Calculated properties

O vacancy with added S near the amorphous Al₂O₃/amorphous InGa₃Zn₂O₈ interface (z = 0.3 Å into amorphous InGa₃Zn₂O₈, with z = 0 at interface 1) was studied in HSE (remark: one site in one model; this method missed its lab check), where its isotropic O-17 hyperfine coupling of the atom with the most spin (charge state +1) equals -68.9 MHz.

Within r²SCAN+rVV10, the band of the O-H stretch of hydrogen-bonded OH bonded to Hf and Si (one mode per cell) at the reacting site before the step O-HfCl3* + H2S → O-HfCl2(SH)* + HCl (earlier: HfCl4 binds at O-H and loses Cl as HCl) on SiO₂(101) (α-cristobalite, 4.9 single silanols/nm²) (1.6 nm² surface cell) is found to have a mean length of the stretching bonds of 0.978 Å, a Cartesian force constant between the bond's two atoms (along the bond) of 42.9 eV/Å² and a hydrogen-bond length from H to O of 2.15 Å.